{"compound": "monoclinic Cu2SiS3", "method": "PET-MAD-S 1.6 (machine-learned potential)", "formation energy per atom [eV per atom]": -0.6}
{"compound": "CaBa3Te2Se2", "space_group": "Imm2", "method": "DFT-r2SCAN", "formation energy per atom [eV per atom]": -2.2}
{"compound": "La2SbBr2", "space_group": "P-3m1", "method": "HSE06+D3(BJ)", "remark": "doubtful: it includes the strain energy of another functional's geometry", "formation energy per atom [eV per atom]": -1.9}
{"compound": "Mg4HgS5", "space_group": "I-4", "method": "optB88-vdW", "formation energy per atom [eV per atom]": -1.5}
{"compound": "NbPd2Al", "space_group": "P4/mmm", "method": "OFR2", "formation energy per atom [eV per atom]": -0.6}
{"compound": "LaZnAl2Sn", "space_group": "I4mm", "method": "DFT-HSE06", "remark": "doubtful: it includes the strain energy of another functional's geometry", "formation energy per atom [eV per atom]": -0.4}
{"compound": "Sn5Pt2", "space_group": "R-3m", "method": "DFT (LDA)", "formation energy per atom [eV per atom]": -0.4}
{"compound": "MnFrSb", "space_group": "P4/nmm", "method": "SOGGA", "formation energy per atom [eV per atom]": -0.1}
{"compound": "SrAu2ZnSn", "space_group": "F222", "system": "F222 order", "method": "DFT-r2SCAN", "formation energy per atom [eV per atom]": -0.6}
{"compound": "Zn6GaAl", "space_group": "Amm2", "method": "DFT-r2SCAN", "remark": "doubtful: it includes the strain energy of another functional's geometry", "formation energy per atom [eV per atom]": 0.1}
{"compound": "Al2InNP2", "space_group": "P3m1", "method": "DFT-HSE06", "remark": "doubtful: it includes the strain energy of another functional's geometry", "formation energy per atom [eV per atom]": -0.4}
{"compound": "BiAg3Te4", "space_group": "C2/m", "method": "PET-OMat-S (machine-learned potential)", "formation energy per atom [eV per atom]": -0.1}